Simulation summary

- monoclinic Cd3HgZn4S8 (space group Pm, No. 6), point defect F(i)⁰, 32 atoms per supercell, pure elements as reference: r2SCAN formation energy -1.5 eV
- tetragonal Sr2TaO4 (space group I4/mmm, No. 139), point defect Ta(i)⁰, 35 atoms per supercell, pure elements as reference: N12 (remark: doubtful: it includes the strain energy of another functional's geometry) formation energy 6.2 eV
- tetragonal Ru2PtGa3 (space group P4/mmm, No. 123), point defect V(Ga)⁰ (next to 6 Ga, 4 Pt and 4 Ru), 24 atoms per supercell, pure elements as reference: PET-OMAD-S (machine-learned potential) formation energy 2.4 eV
- monoclinic ordered PbSe0.25Te0.75 (space group C2/m, No. 12), point defect V(Te)⁰ (site 1 of 3), 48 atoms per supercell, pure elements as reference: PET-MAD-S 1.6 (machine-learned potential) formation energy 2.3 eV
- cubic Ba2ZrPdO6 (space group Fm-3m, No. 225), point defect V(O)⁰, 40 atoms per supercell, pure elements as reference: LDA (remark: doubtful: it includes the strain energy of another functional's geometry) formation energy 3.0 eV
- cubic Rb2PdH6 (space group Fm-3m, No. 225), point defect Rb(i)⁰, 36 atoms per supercell, pure elements as reference: r²SCAN+D3(BJ) formation energy 0.4 eV
- orthorhombic YHfNi2Al4 (space group Amm2, No. 38), point defect Al(Hf)⁰, 32 atoms per supercell, pure elements as reference: GAM (remark: doubtful: it includes the strain energy of another functional's geometry) formation energy 1.7 eV
- V12MnAl3 (space group Pmmm), neutral Al vacancy (site 2 of 2), 32-atom cell, from the pure elements: MACE-MPA-0 (machine-learned potential) formation energy 3.2 eV
- tetragonal VMnIr2 (space group P4/mmm, No. 123), point defect v(Ir)⁰, 32 atoms per supercell, pure elements as reference: r²SCAN+rVV10 (remark: doubtful: it includes the strain energy of another functional's geometry) formation energy 2.9 eV
- Sn3PtS6Se2 (space group P3m1), neutral S-on-Se antisite (next to 3 Pt), 36-atom cell, from the pure elements: r²SCAN+D3(BJ) formation energy -0.1 eV
- orthorhombic Ag2In3Bi (space group Fmm2, No. 42), point defect V(Bi)⁰, 36 atoms per supercell, pure elements as reference: r²SCAN+rVV10 formation energy 0.4 eV
- CeNi4B (space group P6/mmm), neutral Ni vacancy (6-fold site), 36-atom cell, from the pure elements: r²SCAN+rVV10 (remark: doubtful: it includes the strain energy of another functional's geometry) formation energy 1.3 eV